r2SCAN+rVV10 run on Ba2SnBi2 (Cmc21) finished: formation energy = -0.88 eV/atom
DFT (LDA) run on ordered InSe₀.₇₅S₀.₂₅ (P2/m, No. 10), two-dimensional structure, 1L nanosheet (remark: doubtful: it includes the strain energy of another functional's geometry) finished: formation energy = -0.46 eV/atom
DFT (PBEsol) run on Ti₄Zn₂AlGa₅ (Cm, No. 8) finished: formation energy = -0.47 eV/atom
PET-OMAD-S (machine-learned potential) run on BaN₆ (barium azide) (P2₁/m, No. 11) finished: formation energy = -0.31 eV/atom; vs experiment: formation enthalpy -22.3 kJ/mol (monoclinic, 298 K)
PET-OMAD-S (machine-learned potential) run on Ga₂GeSe (I4̄2d, No. 122) finished: formation energy = -0.27 eV/atom
DFT (PBEsol) run on Cu₂HgSnSe₃S (Cm, No. 8) finished: formation energy = -0.29 eV/atom
rVV10 run on TaWS₃Se (Pm, No. 6) finished: formation energy = -0.92 eV/atom
DFT (LDA) run on Ti₈Si₂C₃N₃ (P3̄m1, No. 164) (remark: doubtful: it includes the strain energy of another functional's geometry) finished: formation energy = -1.41 eV/atom
MS-PBEl run on Sn₂Ge₂RuP₄ (P1, No. 1) (remark: doubtful: it includes the strain energy of another functional's geometry) finished: formation energy = -0.13 eV/atom
rev-vdW-DF2 run on TaW₂S₄Se₂ (Cm, No. 8) finished: formation energy = -0.90 eV/atom
SOGGA run on HfTaGe (I4/mmm) (remark: doubtful: it includes the strain energy of another functional's geometry) finished: formation energy = -0.65 eV/atom
DFT (r2SCAN) run on Ta₂V₂Cr₇WMo₄ (I4̄2m, No. 121) (remark: doubtful: the reference from which the result counts may be unsound) finished: formation energy = 0.16 eV/atom
DFT (PBEsol) run on Y5S6 (C2/m) finished: formation energy = -2.20 eV/atom
DFT (PBEsol) run on In₃Ga₃PAs₅ (R3, No. 146) finished: formation energy = -0.22 eV/atom
optB88-vdW run on Pt₃Si (Pnma, No. 62) (remark: doubtful: it includes the strain energy of another functional's geometry) finished: formation energy = -0.39 eV/atom; vs experiment: Pt3Si (phase not stated): formation enthalpy -211 kJ/mol (298 K)
optB88-vdW run on ZrNb2CN2 (P-3m1) (remark: doubtful: it includes the strain energy of another functional's geometry) finished: formation energy = -1.27 eV/atom
OFR2 run on Mg₂Zn₄SeS₄Te (Cm, No. 8) (remark: doubtful: it includes the strain energy of another functional's geometry) finished: formation energy = -0.96 eV/atom
WC run on 2H-zinc selenide (remark: doubtful: it includes the strain energy of another functional's geometry) finished: formation energy = -0.67 eV/atom; vs experiment: ZnSe (F-43m): formation enthalpy -163 kJ/mol (298 K)
mBEEF run on Zr₆FeAs₂ (P6̄2m, No. 189) finished: formation energy = -0.72 eV/atom
hybrid DFT (HSE06) run on Mo₄RuRh₇Co₄ (Fmm2, No. 42) finished: formation energy = 0.09 eV/atom
MS-PBEl run on Ba₃FeSn₂O₉ (P3̄m1, No. 164) (remark: doubtful: it includes the strain energy of another functional's geometry) finished: formation energy = -2.05 eV/atom
hybrid DFT (HSE06) run on LaYAgAl (F4̄3m, No. 216) (remark: doubtful: it includes the strain energy of another functional's geometry) finished: formation energy = -0.39 eV/atom
MS-B86bl run on Sc₂SnN (P6₃/mmc, No. 194) (remark: doubtful: it includes the strain energy of another functional's geometry) finished: formation energy = -1.26 eV/atom
SevenNet-l3i5+D3(BJ) (machine-learned potential) run on Ca₆SnGeO₂ (Pmma, No. 51) finished: formation energy = -1.71 eV/atom
DFT (r2SCAN) run on YZrTiNi9 (R3m) finished: formation energy = -0.36 eV/atom
DFT (r2SCAN) run on CuHg2GaS4 (I-4) finished: formation energy = -0.48 eV/atom
TM run on BaAu₂GaGe (P4/nmm, No. 129) (remark: doubtful: it includes the strain energy of another functional's geometry) finished: formation energy = -0.51 eV/atom
MACE-MPA-0 (machine-learned potential) run on Ti₂PdNi₂ (P4/mbm, No. 127) finished: formation energy = -0.48 eV/atom
hybrid DFT (HSE06) run on CaPb₂Br₆ (C2/m, No. 12), two-dimensional structure, 1L nanosheet (remark: doubtful: it includes the strain energy of another functional's geometry) finished: formation energy = -1.46 eV/atom
PET-OMat-S (machine-learned potential) run on ordered Hg₀.₅Zn₀.₅Te (Pmn2₁, No. 31) finished: formation energy = -0.31 eV/atom
PET-MAD-S 1.6 (machine-learned potential) run on TaVB₃ (Cmcm, No. 63) finished: formation energy = -0.82 eV/atom
hybrid DFT (HSE06) run on Ga4AlBN4Bi2 (Cm) (remark: doubtful: it includes the strain energy of another functional's geometry) finished: formation energy = 0.05 eV/atom